First-principles data

| Formula | Symmetry | System | Functional | Remark | Result |
|---|---|---|---|---|---|
| monoclinic Mg4In3Ga2 | C2/m | - | HSE06 | - | density of states within about 0.2 eV of the Fermi level 0.363 states/eV per atom |
| orthorhombic Ru4Ni | Immm | (010) surface plane, 3.7 Å film | r2SCAN | - | density of states within about 0.2 eV of the Fermi level 1.671 states/eV per atom |
| tetragonal CoPt8 | I4/mmm | - | PBEsol | - | density of states within about 0.2 eV of the Fermi level 1.370 states/eV per atom; spin polarisation near the Fermi level -33.58 %; shear modulus (Hill average) 94.26 GPa; Young's modulus (Hill average) 254.2 GPa; elastic constant C11 415.3 GPa; elastic constant C12 186.8 GPa |
| tetragonal V3Mo2Ru | P4/mmm | (101) surface plane, 11.4 Å film | optB88-vdW | - | density of states within about 0.2 eV of the Fermi level 0.823 states/eV per atom |
| rock-salt ThC | - | (001) surface plane, 13.2 Å film | r2SCAN | - | density of states within about 0.2 eV of the Fermi level 0.296 states/eV per atom |
| CuInSn | - | film, in (101) orientation,, about 11 Å thick ({111} on the underlying cubic axes), with Pd for the outermost In | PBEsol | doubtful | density of states within about 0.2 eV of the Fermi level 0.408 states/eV per atom |
| tetragonal ordered W0.5Mo0.5Pd2 | P4/mmm | - | r2SCAN+SOC | - | density of states within about 0.2 eV of the Fermi level 0.746 states/eV per atom |
| tetragonal WRhPtNi | I-4m2 | (100) surface plane, 3.8 Å film | HSE06 | - | density of states within about 0.2 eV of the Fermi level 0.736 states/eV per atom |
| Ti2Pt2In | - | film, in (100) orientation,, about 7 Å thick (on the ordered crystal's own axes) | r2SCAN | - | density of states within about 0.2 eV of the Fermi level 0.939 states/eV per atom |
| trigonal Mg3Y2Au4 | P-3m1 | - | PBEsol | - | density of states within about 0.2 eV of the Fermi level 0.559 states/eV per atom |
| hexagonal SrMgZn | P-6m2 | (11-20) surface plane, 12.0 Å film | PBEsol | doubtful | density of states within about 0.2 eV of the Fermi level 0.724 states/eV per atom |
| tetragonal ordered ScSe0.8S0.2 | I4/m | - | WC | - | density of states within about 0.2 eV of the Fermi level 0.442 states/eV per atom |
| monoclinic VSCl | C2/m | - | optPBE-vdW | - | density of states within about 0.2 eV of the Fermi level 0.649 states/eV per atom |
| AlB2-type ScZn2 | - | (11-20) surface plane, 8.6 Å film | HSE06 | - | density of states within about 0.2 eV of the Fermi level 0.756 states/eV per atom |
| Hf4NbC2N3 | I4mm | (110) surface, 9.0 Å film | r2SCAN+SOC | - | density of states within about 0.2 eV of the Fermi level 0.262 states/eV per atom |
| cubic MgHfNiZn | F-43m | (110) surface plane, 4.4 Å film | r2SCAN | doubtful | density of states within about 0.2 eV of the Fermi level 0.732 states/eV per atom |
| tetragonal TiVGe | P4/nmm | (001) surface plane, 21.0 Å film | PBEsol | - | density of states within about 0.2 eV of the Fermi level 0.853 states/eV per atom; spin polarisation near the Fermi level 17.71 %; largest spin moment on one atom 0.515 μB |
| monoclinic Co5NiAl6 | P2/m | (100) surface plane, 18.0 Å film | r2SCAN | - | density of states within about 0.2 eV of the Fermi level 0.479 states/eV per atom |
| tetragonal HfZr2TiN4 | P4mm | (110) surface plane, 11.2 Å film | r2SCAN+SOC | - | density of states within about 0.2 eV of the Fermi level 0.379 states/eV per atom |
| hexagonal LaPdSi | P6_3/mmc | (11-20) surface plane, 8.4 Å film | MS-PBEl | - | density of states within about 0.2 eV of the Fermi level 0.951 states/eV per atom |
| PdAu3Sn6 | P21/c | (001) surface, 4.8 Å film | PBEsol | - | density of states within about 0.2 eV of the Fermi level 0.409 states/eV per atom |
| tetragonal TaW5Mo4 | P4/mmm | - | PBEsol | doubtful | density of states within about 0.2 eV of the Fermi level 0.565 states/eV per atom |
| monoclinic La6PAs5 | C2/m | (010) surface plane, 19.4 Å film | PBEsol | - | density of states within about 0.2 eV of the Fermi level 0.254 states/eV per atom |
| Nb3MoRu2 | - | film, in (010) orientation,, about 13 Å thick ({110} on the underlying cubic axes) | PBEsol | - | density of states within about 0.2 eV of the Fermi level 0.802 states/eV per atom |